Simulation summary

With HSE06, with r²SCAN's spin-orbit correction, we obtain for As2TeO8 in P21/c (wavelength: 266, thickness: 1200, diameter: 40, bias: 3, gap: HSE06, bands: semilocal) a computed photodiode band gap of 3.36 eV.

With r2SCAN, we obtain for CaC5 in Cmmm a formation energy of -0.02 eV/atom.

With r²SCAN+rVV10, we obtain for AgRh3Se8 in R-3 a density of 7.55 g cm⁻³, an energy relative to the most stable decomposition products of 42 meV atom⁻¹, a cohesion energy of 3.92 eV/atom and a DOS at the Fermi level of 0.51 per eV per atom.

Calculations on Mn2GeTe4 olivine(001) surface with r2SCAN (remark: perhaps lowered by a distortion) yield a surface formation energy of 0.38 J/m2.

As measured, Bi2O3 (P21/c) has a density of 9.33 g/cm³ (296.45 K). As measured, Bi2O3 (β, tetragonal, P-421c) has a band gap of 2.58 eV. With HSE06, we obtain for Bi2O3 in Iba2 a computed smallest direct band-gap energy Eg,dir of 3.30 eV and a density of 8.14 g cm⁻³.

Calculations on Ag3VO4 in P-43n with r²SCAN+U yield a magnetic moment per atom of 0.00 μB per atom.

With r²SCAN+rVV10, we obtain for TiSBr in Pmmn a volume of 21.8 Å³/atom.

Calculations on BaY2Si3O10 in P2_1/m with derived from first-order quasi-harmonic phonons in HSE06 (with r²SCAN's k-mesh correction) yield a HSE06 mismatch in average coefficient of linear thermal expansion over 300–1000 K against a target of 5 × 10⁻⁶/K of 1.1 10⁻⁶/K.

With r2SCAN, we obtain for Ga2Sn in I4_1/amd a density of 6.64 g cm⁻³, an energy relative to the most stable decomposition products of 166 meV atom⁻¹, a cohesion energy of 2.81 eV/atom and a DOS at the Fermi level of 0.55 per eV per atom.

With r2SCAN, we obtain for ZrSiP in P4/nmm a magnetic moment per atom of 0.00 μB per atom.

Calculations on the (0001) surface of Sc2HfB4N in R-3m with r2SCAN yield a surface formation energy of 3.34 J/m2.

With r2SCAN, we obtain for Mg2VCO2 in I4/mmm a volume of 9.2 Å³/atom.